First-principles data

PBEsol+SOC run on CeSH [P63/mmc, no. 194] finished: magnetic moment = 0.3 μB/atom
HISS run on CoSc2Mg2 [I4/mmm, no. 139] finished: magnetic moment = 0.2 μB/atom
DFT (r2SCAN) run on MnCu2SiSe4 [I-42m, no. 121] finished: magnetic moment = 0.6 μB/atom
WC run on Co3Ni2Pt [P4/mmm, no. 123] finished: magnetic moment = 1.1 μB/atom
r²SCAN+rVV10 run on AlCo2Ni [P4/mmm] finished: magnetic moment = 0.8 μB/atom
hybrid DFT (HSE06) run on Hg2V [I4/mmm, no. 139] (remark: doubtful: the cell isn't fully relaxed) finished: magnetic moment = 0.0 μB/atom
DFT (r2SCAN) run on RhNiF6 [R-3, no. 148] finished: magnetic moment = 0.4 μB/atom
OFR2 run on CrO [P42/mmc] (remark: not the ground state) finished: magnetic moment = 1.6 μB/atom